- Cd3AsCl2Br (No. 6), neutral Cl self-interstitial, calculated in a cell of 28 atoms: MS0 net spin magnetic moment per cell 1 Bohr magnetons, highest spin magnetic moment among all atomic sites 0.183 Bohr magnetons
- NaLiH2S2 (No. 5), As dopant on a S site, site fraction 1/8: HSE computed ε(lowest unoccupied) − ε(highest occupied) 1.437 eV, net spin magnetic moment per cell 1 Bohr magnetons
- Ta5Nb6Pd(001) (No. 71), slab thickness = 20.6 Å: r²SCAN surface energy per unit area 2.7 J m-2
- W (Pm-3n): rVV10 mean density of states in a window of roughly ±0.4 eV centred on EF 0.438 states/eV per atom
- Ga(110) (No. 63), slab thickness = 10.5 Å: GGA-PBEsol mean density of states in a window of roughly ±0.4 eV centred on EF 0.403 states/eV per atom
- KSrRhH6 (F-43m), (110) surface, 5.4 Å film: r²SCAN surface energy per unit area 0.4 J m-2
- Ti4Mn3Rh (No. 47): LDA mean density of states in a window of roughly ±0.4 eV centred on EF 0.932 states/eV per atom, spin polarisation in the vicinity of the Fermi level -21.19 %, highest spin magnetic moment among all atomic sites 0.449 Bohr magnetons
- Ag3Sn (No. 221): HISS (remark: doubtful) mean density of states in a window of roughly ±0.4 eV centred on EF 0.239 states/eV per atom
- In2Ga2BAs5 (R3m), (11-20) surface, 4.0 Å film: r²SCAN surface energy per unit area 0.3 J m-2
- Hf3Ti2Sb3 (No. 193), neutral Sb on the Ti site, calculated in a cell of 32 atoms: GGA-PBEsol mean density of states in a window of roughly ±0.4 eV centred on EF 0.796 states/eV per atom
- Mg2Sc6O (No. 225): GGA-PBEsol computed electronic band gap 0.0 eV
- LaRuGe3(100) (No. 107), slab thickness = 4.4 Å: HSE03+SOC WF 4.3 eV